DFT results

* Ni2 Sc2 Sn1 (space group P4/mbm), r2SCAN-optimized geometry: HSE06 + Boltzmann transport with a constant relaxation time (remark: the same calculation in r2SCAN missed its lab check on Hall coefficients for a constant mean free path; the mean Hall coefficient's sign depends on the scattering that is assumed; so anisotropic that a polycrystal's value can lie far from the mean) normal Hall coefficient at 295 K (low field along a, negative for n-type conduction) 1.93 ×10⁻¹⁰ m³/C, ordinary Hall coefficient R0 in the low-field limit (T = 295 K, H ∥ c, negative for electrons) -5.53 ×10⁻¹⁰ m³/C, directional mean of the ordinary Hall coefficient for ωcτ ≪ 1 at 295 K (RH < 0 for electrons) -0.555 ×10⁻¹⁰ m³/C
* indium zinc oxide (amorphous, 2 In per 1 Zn), O atom (bonded to 3 In; 2.43 Å from the defect) at an O vacancy holding two H (charge 0; as two H on metals; the missing O was bonded to 2 In and 2 Zn; nearest metals In at 2.1 Å, Zn at 2.2 Å, Zn at 2.3 Å, In at 2.3 Å and Zn at 3.3 Å): r²SCAN (remark: not checked against measurements; a learned potential made the glass; with the core hole its sign may differ) initial-state O 1s core-level binding energy shift relative to the O average in the defect-free film 0.02 eV, O 1s binding energy shift in the initial-state approximation, relative to the same atom without the defect 0.13 eV
* a shorted capacitor of tetragonal (P4mm) KNbO3 (001) between TiN(001) electrodes, 17 cation planes thick, ending in KO, rock-salt TiN strained to fit the film, abrupt single-domain model, polarity named as it started, at the interface that the polarization points away from: r2SCAN+rVV10 (remark: not checked against measurements; the electrode is strained by up to 6.0%; the film lost most of its polarization as it relaxed) areal density of O(film)–Ti(electrode) contacts 6.3 per nm², d_min(O_film–Ti_electrode) 1.76 Å, mean contact distance between the film's oxygen and the electrode's titanium atoms 1.76 Å, areal density of K(film)–Ti(electrode) contacts 31.7 per nm², d_min(K_film–Ti_electrode) 3.03 Å, mean contact distance between the film's potassium and the electrode's titanium atoms 3.43 Å
* gas-phase dissociative ionization e⁻ + BH(OEt) → BH + OEt⁺ (rearranged) + 2 e⁻: PBE0-D3(BJ)//ωB97X-D3(BJ) (remark: not checked against measurements) 0 K thermochemical limit for the reaction 11.66 eV
* missing O atom with F added, near the boundary of amorphous SiO₂ on amorphous InGaZnO₄ (model 2), 1.3 angstroms inside the InGaZnO₄ (amorphous) from interface 2: r²SCAN (remark: one site in one model; a lower structure may be missing; not checked against measurements) detachment energy of fluorine as a free atom when the Fermi level lies at the valence band edge of amorphous InGaZnO₄ 3.81 eV, detachment energy of fluorine as a free atom when the Fermi level lies at midgap of amorphous InGaZnO₄ 4.57 eV, E_bind of F (isolated-atom reference, positive = stable against loss of the atom), EF at the amorphous InGaZnO₄ CBM 5.32 eV
* melt-quenched amorphous InGaZnO₄ (quench rate 3 K/ps), O atom (bonded to 1 In, 1 Ga and 2 Zn at 1.85 to 2.14 Å), no defects, quench #3: HSE06 on r2SCAN geometries (remark: such values missed their lab check; a learned potential made the glass; the sign means little, as η is near 1) ¹⁷O QCC (C_Q) 2.39 MHz
* tetragonal NiZn: r2SCAN + Boltzmann transport with electron-phonon scattering (remark: this method missed its lab check on Hall coefficients for a constant mean free path; so anisotropic that a polycrystal's value can lie far from the mean) normal Hall coefficient at 295 K (low field along a, negative for n-type conduction) -0.345 ×10⁻¹⁰ m³/C, ordinary Hall coefficient R0 in the low-field limit (T = 295 K, H ∥ c, negative for electrons) 1.20 ×10⁻¹⁰ m³/C, directional mean of the ordinary Hall coefficient for ωcτ ≪ 1 at 295 K (RH < 0 for electrons) 0.170 ×10⁻¹⁰ m³/C, phonon-limited μH at 295 K (from directional averages) 4.6 cm2/V·s
* amorphous In-Ga-Zn oxide (In:Ga:Zn = 1:3:2), Ga atom (bonded to 4 O at 1.82 to 1.86 Å) (the lower in coupling of 2 such), defect-free, quenched sample 4: r2SCAN with semicore states (remark: such values missed their lab check; a learned potential made the glass) ⁷¹Ga C_Q 9.1 MHz
* 6-cation-layer unsupported (001) slab of anatase TiO₂ (space group I41/amd), cell: 2×2, cell area: 57 Å², H₂O uptake: 6 per face per cell: r2SCAN+rVV10 (remark: not checked against measurements; some molecules are loosely bound and turn easily; sensitive to the arrangement of H; the k-mesh can miss a band edge) electron affinity (EA) from the bulk conduction band minimum, higher-vacuum-level face 3.79 eV, bulk-referenced electron affinity (lower-vacuum-level side) 3.72 eV
* gallium(III) nitride (GaN), P-Fe pair (P_{N}–Fe_{Ga}), charge +1, C3v symmetry, local vibrational mode: the 2nd highest of 2, 2-fold degenerate, in a phonon gap: HSE06 at r2SCAN's lattice (remark: its lab check passed, but had no case like this) harmonic wavenumber 423 cm^-1
* Ru(0001), with a quarter layer of O in hcp hollows (2×2), surface Ru atom (bonded to 9 Ru, and to Cl of the adsorbate; 1.2 Å below the adsorbate-free surface's top heavy atom; one of 3 alike) beside intact adsorbed TiCl4, coverage 0.99 per nm²: r2SCAN on r2SCAN+rVV10 geometries (remark: partly dissociated, with a bond stretched by over 18%; at best metastable, as a reacted form is lower; a bond of the surface opens) atoms-in-molecules (AIM) charge on Ru in the ground state 0.13 e, Q_Bader of Ru (final state, incl. core-hole charge) -0.17 e, max–min spread in initial-state Ru 3d5/2 chemical shifts among like atoms 0.30 eV
* acetic acid adsorbed on hydroxylated monoclinic HfO2(001), with 7.6 bridging OH per nm², associative (non-dissociative) adsorption at 0.95 nm⁻²: r2SCAN+rVV10 (remark: not checked against measurements; at best metastable, as a reacted form is lower in r2SCAN+rVV10) Ead (negative values indicate attraction to the surface) -1.39 eV
* gallium zinc oxide (amorphous, 5 Ga per 1 Zn), Zn atom (bonded to 4 O at 1.92 to 2.05 Å), no defects, quench #2: LAK on r2SCAN geometries (remark: such values missed their lab check; a learned potential made the glass) QCC C_Q for Zn-67 45.0 MHz
* amorphous In-Ga-Zn oxide (In:Ga:Zn = 4:1:1), O atom (neighbours Ga at 1.84 Å (which has 4 O), Ga at 1.97 Å (4 O), In at 2.15 Å (5 O), Zn at 2.43 Å (4 O); 2.61 Å from the defect) at interstitial H (charge 0; as H on metal; nearest metals Zn at 1.8 Å, Zn at 2.3 Å, Zn at 2.3 Å, Ga at 2.3 Å and Ga at 2.5 Å): r²SCAN (remark: a learned potential made the glass; the structure isn't a minimum in HSE06; this form is never the stable one in HSE06) ¹⁷O isotropic hfcc -21.4 MHz, principal ¹⁷O HFCC (smallest in magnitude) -11.3 MHz, intermediate-magnitude ¹⁷O A-tensor principal component -11.5 MHz, largest-magnitude principal component of the oxygen-17 hyperfine interaction -41.2 MHz
* O on N's site in a stack of amorphous HfO2 and amorphous SiO2 between TiN(001) electrodes with 1.7 more O per nm², 4.2 Å inside the electrode from interface 1 (with the amorphous HfO2), at a site bonded to 6 Ti, 8.6×10¹³ per cm²: LAK (remark: one site in one model; not checked against measurements) defect formation energy at the electrode Fermi level, referenced to O₂ and N₂ molecules -1.67 eV
* clean (110) surface of molybdenum, C atom (in CH3; bonded to 3 H, and to 3 Mo of the surface; one of 2 alike) of reacted InMe3 (split into CH3In (on Mo) and 2 × CH3 (on Mo)), adsorbed at an areal density of 0.89/nm²: PBEsol ΔSCF on r2SCAN+rVV10 geometries (remark: not checked against measurements; other products may be lower) EB(C 1s) + Φ(adsorbate-free surface) − EB(C 1s, C bonded to 3 H and In in gas-phase InMe3) -0.44 eV
* beta-trisilicon tetranitride, H-vacancy pair (Hᵢ–v_{N}), charge +1, spin 1/2, on the N site with 3 Si at a mean 1.73 Å, about Cs symmetry, nucleus: N with 3 Si at 1.71 to 1.74 Å, 3.8 Å from the atom with the most spin, mean of 2 alike: HSE06 (remark: this charge is never the stable one) Np↑ − Np↓ in the atom's PAW sphere 0.015 electrons
* α-quartz silicon dioxide, Se substituting for O (Se_{O}), charge +1, spin 1/2, about C1 symmetry, nucleus: O with 2 Si at 1.59 to 1.64 Å, 3.0 Å from the atom with the most spin: PBEsol on HSE06 geometries a_iso(¹⁷O) -0.68 MHz, ¹⁷O dipolar hyperfine coupling T (A∥ = a_iso + 2T) -4.69 MHz, nuclear quadrupole coupling constant of ¹⁷O -5.01 MHz, integrated spin magnetization in the atom's Voronoi volume 0.029 electrons
* TiSi₂(111) surface reaction Si₃H₈* → SiH₃SiHSiH₃* + H* (C54 structure, Si-terminated slab, 10.3 at./nm² of preadsorbed Cl), lateral cell area: 1.36 nm²: RPBE//rev-vdW-DF2 (remark: the surface itself rearranges; the layer rearranges into a lower form than its reference; an adsorbed state may be short-lived; the layer rearranges into a higher form than its reference, and a lower one may exist; the layer has a lower arrangement that the search missed; counts from the reactant's rearranged layer; the top may be too high, as its layer is in a higher form than the reactant's; may include a further rebuilding of the surface) activation energy of the reverse reaction from the separately adsorbed products 2.10 eV
* GeH₄ + SiH₂Cl₂ → GeH₃Cl + SiH₃Cl ligand-exchange transition state in the gas phase, reaction path with 2S+1 = 1: ωB97X-D3(BJ) absolute frequency of the imaginary mode 242 cm^-1, Ge–Si bond length (additional bond between the reactants) 2.96 Å, order of the additional germanium-silicon bond between the two reacting species from Mayer analysis 0.19, Hirshfeld charge of the first reactant fragment 0.22 e
* pseudomorphic Cu overlayer on Ti(0001): PBEsol (remark: the same calculation in r2SCAN+rVV10 missed its lab check on wetting; the slab's magnetism may be an artefact) energy cost per film atom of growing monolayer 1 from strain-free bulk metal (negative when wetting is favoured) -0.15 eV, energy change per atom on transferring metal from its unstrained bulk to monolayer 2 0.37 eV, energy change per atom on transferring metal from its unstrained bulk to monolayer 3 0.31 eV, areal energy cost of depositing the first monolayer from the bulk metal (negative if favorable) -0.33 J m⁻², energy released per atom on forming the first monolayer from free gas-phase atoms (positive if exothermic) 4.23 eV, energy per atom for the first ML to go subsurface, under the outermost substrate layer 0.55 eV
* electron-induced cleavage of a free Ir(OH)₂ molecule into neutral Ir(OH), the OH⁺ fragment ion and 2 outgoing electrons: B2GP-PLYP-D3(BJ)//ωB97X-D3(BJ) (remark: not checked against measurements; a ground state's spin is unsure) 0 K thermochemical limit for the reaction 16.84 eV
* aluminium nitride (AlN), Ag substituting for Al (Ag_{Al}), most stable geometry for each charge state: HSE06 (remark: not checked against measurements) V_rel (q = 0) 8.7 Å3, dE_f/dε for biaxial strain in the (001) plane, tension positive, q = 0 -194 meV/%, dE_f/dε for uniaxial stress ∥ [100] (ε > 0 in tension, q = 0, min. over orientations) -108 meV/%, maximum ∂E_form/∂ε over orientations, uniaxial tension along [100] with lateral relaxation, charge state 0 -39 meV/%
* O-site N in amorphous In-Ga mixed oxide ([In]:[Ga] = 2:1), O site, first shell in the undefected cell: 2 Ga at 1.87, 1.89 Å + 2 In at 2.41, 2.47 Å: r²SCAN (remark: a learned potential made the glass; not checked against measurements, and a related check on crystals missed; one site in one model) (1-/1+) charge transition level above the VBM 0.22 eV